compound & symmetry & system & theory & remark & result \\
\hline
boron nitride (BN) & F$\bar{4}$3m & substitutional Mn impurity at the B site, net spin 3 μB at charge +1 and 4 μB at charge 0, in a metastable form at charge +1 & r2SCAN & a lower electronic state was found; such barriers missed their lab check, and real ones can be far lower & hole capture barrier from Marcus theory (initial charge state 0) 0.37 eV \\
hexagonal La2O3 & P-3m1 & Ti on La's site, net spin 1 μB at charge +2 and 0 μB at charge +1 & DD-r2SCAN & the host also self-traps holes; such barriers missed their lab check, and real ones can be far lower & hole capture barrier from Marcus theory (initial charge state +1) 0.00 eV \\
baddeleyite-type hafnium(IV) oxide & - & defect pair of a substitutional Ti impurity at the Hf site and interstitial H, net spin 1 μB at charge -2 and 2 μB at charge -3 & r2SCAN & the pair isn't bound at some charges; one charge would lose its carrier to a band; from an extrapolated curve; such barriers missed their lab check, and real ones can be far lower & nonradiative electron capture barrier in the Marcus approximation, charge state -2 before capture 0.22 eV \\
cubic yttrium sesquioxide & - & Y-site vacancy, on the Y site with 6 O neighbours at a mean 2.28 Å, net spin 1 μB at charge -2 and 0 μB at charge -3 & DD-r2SCAN & one charge is never the lowest (negative U); the host also self-traps holes; such barriers missed their lab check, and real ones can be far lower & hole capture barrier from Marcus theory (initial charge state -3) 0.19 eV \\
monoclinic zirconium(IV) oxide & - & substitutional Ga impurity at the Zr site, net spin 2 μB at charge +1 and 1 μB at charge 0, in a metastable form at charge 0 & HISS & the same atoms are lower as another defect; from an extrapolated curve; such barriers missed their lab check, and real ones can be far lower & nonradiative electron capture barrier in the Marcus approximation, charge state +1 before capture 1.77 eV \\
diamond cubic Si & Fd-3m & Sb on Si's site next to Zn on Si's site, net spin 1 μB at charge 0 and 0 μB at charge -1 & HISS & such barriers missed their lab check, and real ones can be far lower & nonradiative electron capture barrier in the Marcus approximation, charge state 0 before capture 0.89 eV; hole capture barrier from Marcus theory (initial charge state -1) 0.10 eV \\
β-gallium sesquioxide & - & defect pair of a substitutional Ca impurity at the Ga site and a Ga-site vacancy, on the Ga site with 4 O neighbours at a mean 1.84 Å and the Ga site with 6 O neighbours at a mean 2.00 Å, net spin 2 μB at charge +2 and 1 μB at charge +1, in a metastable form at charge +2 and +1 & r2SCAN & one charge is never the lowest (negative U); the same atoms are lower as another defect; may be a broken-symmetry spin state; one charge would lose its carrier to a band; the host also self-traps holes; from an extrapolated curve; such barriers missed their lab check, and real ones can be far lower & hole capture barrier from Marcus theory (initial charge state +1) 0.35 eV \\
bixbyite diindium trioxide & Ia$\bar{3}$ & substitutional Ir impurity at the In site, on the In site with 6 O neighbours at a mean 2.18 Å, net spin 3 μB at charge +3 and 2 μB at charge +2 & r2SCAN & one charge would lose its carrier to a band; such barriers missed their lab check, and real ones can be far lower & nonradiative electron capture barrier in the Marcus approximation, charge state +3 before capture 0.65 eV \\
wurtzite GaN & P63mc & Zn on Ga's site next to a vacancy of Ga, net spin 2 μB at charge -2 and 1 μB at charge -3, in a metastable form at charge -3 & r2SCAN & the pair isn't bound at some charges; such barriers missed their lab check, and real ones can be far lower & nonradiative electron capture barrier in the Marcus approximation, charge state -2 before capture 0.02 eV; hole capture barrier from Marcus theory (initial charge state -3) 0.96 eV \\
zinc-blende ZnS & - & substitutional Cr impurity at the Zn site, net spin 3 μB at charge +1 and 4 μB at charge 0 & HSE06 & such barriers missed their lab check, and real ones can be far lower & nonradiative electron capture barrier in the Marcus approximation, charge state +1 before capture 2.25 eV; classical hole trapping barrier from configuration-coordinate potential energy curves, defect charge 0 before capture 0.10 eV; hole capture barrier from Marcus theory (initial charge state 0) 0.08 eV \\
rutile SnO2 & P42/mnm & vanadium (V, which isn't a vacancy) on Sn's site, net spin 1 μB at charge +2 and 0 μB at charge +1 & DD-r2SCAN & from an extrapolated curve; such barriers missed their lab check, and real ones can be far lower & nonradiative electron capture barrier in the Marcus approximation, charge state +2 before capture 0.56 eV; classical hole trapping barrier from configuration-coordinate potential energy curves, defect charge +1 before capture 0.06 eV; hole capture barrier from Marcus theory (initial charge state +1) 0.05 eV \\
wurtzite ZnO & P63mc & In on Zn's site next to interstitial H, net spin 1 μB at charge +1 and 0 μB at charge 0, in a metastable form at charge +1 & HSE06 & one charge is never the lowest (negative U); the pair isn't bound at some charges; such barriers missed their lab check, and real ones can be far lower & nonradiative electron capture barrier in the Marcus approximation, charge state +1 before capture 0.03 eV; classical hole trapping barrier from configuration-coordinate potential energy curves, defect charge 0 before capture 0.08 eV; hole capture barrier from Marcus theory (initial charge state 0) 0.02 eV \\
4H-carborundum & - & defect pair of a substitutional Ti impurity at the Si site and interstitial H, on the quasi-cubic site of Si, net spin 0 μB at charge +1 and 1 μB at charge 0 & HSE06 & one charge is never the lowest (negative U); other motions may carry the capture; such barriers missed their lab check, and real ones can be far lower & hole capture barrier from Marcus theory (initial charge state 0) 0.82 eV \\
cubic gallium(III) antimonide & - & substitutional Cu impurity at the Ga site, net spin 1 μB at charge -1 and 0 μB at charge -2 & HISS & depends on the cell's size; such barriers missed their lab check, and real ones can be far lower & hole capture barrier from Marcus theory (initial charge state -2) 0.23 eV \\
rutile titanium(IV) oxide & P4$_2$/mnm & substitutional Os impurity at the Ti site, net spin 1 μB at charge +3 and 2 μB at charge +2 & HISS & depends on the cell's size; such barriers missed their lab check, and real ones can be far lower & nonradiative electron capture barrier in the Marcus approximation, charge state +3 before capture 1.16 eV \\
zinc-blende gallium monophosphide & F$\bar{4}$3m & substitutional Rh impurity at the Ga site, net spin 3 μB at charge -1 and 2 μB at charge -2 & DD-r2SCAN & such barriers missed their lab check, and real ones can be far lower & nonradiative electron capture barrier in the Marcus approximation, charge state -1 before capture 0.14 eV \\
sinoite (disilicon dinitride oxide) & - & substitutional Cu impurity at the Si site, net spin 3 μB at charge 0 and 2 μB at charge -1 & HISS & a real capture probably passes through an excited state; such barriers missed their lab check, and real ones can be far lower & hole capture barrier from Marcus theory (initial charge state -1) 0.12 eV \\
tetragonal strontium titanium trioxide & I4/mcm & substitutional Re impurity at the Ti site, net spin 1 μB at charge +2 and 2 μB at charge +1 & DD-r2SCAN & the carrier changes its orbital on the way; depends on the cell's size; may include a distortion of the host itself; such barriers missed their lab check, and real ones can be far lower & nonradiative electron capture barrier in the Marcus approximation, charge state +2 before capture 0.04 eV; hole capture barrier from Marcus theory (initial charge state +1) 0.62 eV \\
carbon (C) & Fd$\bar{3}$m & O–vacancy pair, net spin 2 μB at charge 0 and 3 μB at charge -1 & HSE06 & the spin is unsure; other motions may carry the capture; the carrier changes its orbital on the way; such barriers missed their lab check, and real ones can be far lower & nonradiative electron capture barrier in the Marcus approximation, charge state 0 before capture 0.28 eV; hole capture barrier from Marcus theory (initial charge state -1) 0.65 eV \\
calcium difluoride (CaF$_2$) & Fm$\bar{3}$m & substitutional Y impurity at the Ca site, net spin 1 μB at charge 0 and 0 μB at charge -1, in a metastable form at charge -1 & HSE06 & one charge is never the lowest (negative U); one charge would lose its carrier to a band; from an extrapolated curve; such barriers missed their lab check, and real ones can be far lower & nonradiative electron capture barrier in the Marcus approximation, charge state 0 before capture 0.37 eV \\
alpha-quartz silicon(IV) oxide & P3$_2$21 & defect pair of a substitutional Mg impurity at the Si site and interstitial Li, net spin 1 μB at charge 0 and 0 μB at charge -1 & HSE06 & other motions may carry the capture; the carrier moves to other atoms on the way, and a lower barrier may exist; such barriers missed their lab check, and real ones can be far lower & hole capture barrier from Marcus theory (initial charge state -1) 0.12 eV \\
HfZrO4 & Pc & Au on Hf's site, net spin 0 μB at charge +1 and 1 μB at charge 0 & DD-r2SCAN & such barriers missed their lab check, and real ones can be far lower & nonradiative electron capture barrier in the Marcus approximation, charge state +1 before capture 1.58 eV \\
2H-aluminium nitride & - & defect pair of a substitutional B impurity at the Al site and a N-site vacancy, net spin 0 μB at charge +3 and 1 μB at charge +2 & DD-r2SCAN & such barriers missed their lab check, and real ones can be far lower & nonradiative electron capture barrier in the Marcus approximation, charge state +3 before capture 2.24 eV; classical hole trapping barrier from configuration-coordinate potential energy curves, defect charge +2 before capture 0.04 eV; hole capture barrier from Marcus theory (initial charge state +2) 0.04 eV \\
2H-tungsten(IV) selenide & - & substitutional Re impurity at the W site, net spin 1 μB at charge 0 and 0 μB at charge -1 & r2SCAN & one charge would lose its carrier to a band; from an extrapolated curve; such barriers missed their lab check, and real ones can be far lower & nonradiative electron capture barrier in the Marcus approximation, charge state 0 before capture 0.09 eV; classical hole trapping barrier from configuration-coordinate potential energy curves, defect charge -1 before capture 2.25 eV; hole capture barrier from Marcus theory (initial charge state -1) 2.46 eV \\
α-aluminum(III) oxide & - & substitutional W impurity at the Al site, net spin 0 μB at charge -3 and 1 μB at charge -4 & HISS & one charge is never the lowest (negative U); an unsure charge correction; one vibration describes it poorly; a lower state was found; from an extrapolated curve; such barriers missed their lab check, and real ones can be far lower & nonradiative electron capture barrier in the Marcus approximation, charge state -3 before capture 0.10 eV \\
diamond-cubic Ge & Fd-3m & Si on Ge's site next to a vacancy of Ge, net spin 0 μB at charge 0 and 1 μB at charge -1, in a metastable form at charge -1 & HISS & the spin is unsure; a lower electronic state was found; the pair isn't bound at some charges; such barriers missed their lab check, and real ones can be far lower & nonradiative electron capture barrier in the Marcus approximation, charge state 0 before capture 0.69 eV; hole capture barrier from Marcus theory (initial charge state -1) 0.02 eV \\
Cu2O & Pn-3m & Cl on O's site, net spin 1 μB at charge 0 and 0 μB at charge -1, in a metastable form at charge 0 & HISS & it has rearranged away from the named sites; one charge is never the lowest (negative U); one vibration describes it poorly; such barriers missed their lab check, and real ones can be far lower & hole capture barrier from Marcus theory (initial charge state -1) 0.23 eV \\
rhombohedral LaAlO3 & R-3c & vacancy of Al, net spin 2 μB at charge +1 and 1 μB at charge 0, in a metastable form at charge 0 & DD-r2SCAN & the same atoms are lower as another defect; the carrier changes its orbital on the way; such barriers missed their lab check, and real ones can be far lower & nonradiative electron capture barrier in the Marcus approximation, charge state +1 before capture 2.49 eV; hole capture barrier from Marcus theory (initial charge state 0) 0.00 eV \\
indium gallium zinc oxide (InGaZnO$_4$) & P2/m & defect pair of a substitutional Sn impurity at the Ga site and a Zn-on-Ga antisite, with its cations ordered, net spin 1 μB at charge +1 and 0 μB at charge 0 & HSE06 & from an extrapolated curve; such barriers missed their lab check, and real ones can be far lower & nonradiative electron capture barrier in the Marcus approximation, charge state +1 before capture 1.11 eV; classical hole trapping barrier from configuration-coordinate potential energy curves, defect charge 0 before capture 0.10 eV; hole capture barrier from Marcus theory (initial charge state 0) 0.13 eV \\